First-principles data

YbCuSb (P63/mmc)
functional: DFT (r2SCAN)
E_F-referenced center of mass of the occupied Sb 5s partial DOS: -10.48 eV
Sb 5p orbital occupancy per atom: 3.9
E_F-referenced center of mass of the occupied Sb 5p partial DOS: -3.52 eV